First-principles data

Ba2BiTaO6 (space group R-3), lanthanum substituting for tantalum, 1 in every 4 substituted
functional: r²SCAN
remark: doubtful
substitutional energy: 3.85 eV

Nb6WRh (space group Pm-3), Mo substituting for W, 1 in 4
functional: r²SCAN
substitutional energy: -0.05 eV